Simulation summary

Calculations on Ru(dmbd) adsorbed on Ru(10-11) (dmbd: 2,3-dimethylbutadiene) with rev-vdW-DF2 yield an adsorbate net charge from Bader charge analysis of -0.24 e, a work-function difference between the surface with and without the adsorbate, one adsorbate per 0.93 nm² of -1.14 eV and an ω_max of the adsorbate (harmonic) of 3049 cm-1.
With r2SCAN+rVV10, we obtain for Ga(NMe2)3 adsorbed on α-cristobalite SiO2(101) with 4.9 single silanols per nm² (coverage 0.61 × 10¹⁴ cm⁻², molecular state) (remark: at best metastable, as a reacted form is lower in r2SCAN+rVV10) a Q_Bader(adsorbate), net of 0.15 e and an E_vac(after adsorption) − E_vac(before adsorption) of -0.67 eV.
Calculations on HfF₄-adsorbed hydroxylated anatase TiO₂ (001) surface, 4.7 terminal OH groups/nm² (coverage 0.78 × 10¹⁴ cm⁻², molecular state) with r2SCAN+rVV10 (remark: the real surface's reconstruction is left out) yield a Q_Bader(adsorbate), net of -0.10 e and an E_vac(after adsorption) − E_vac(before adsorption) of 0.07 eV.
With r2SCAN+rVV10, we obtain for Ge(100)-(2×1) with one OH and one H on each dimer (OH all on the same side of the row) and adsorbed HF (coverage 0.78 × 10¹⁴ cm⁻², molecular state) a Q_Bader(adsorbate), net of -0.06 e and an E_vac(after adsorption) − E_vac(before adsorption) of 0.16 eV.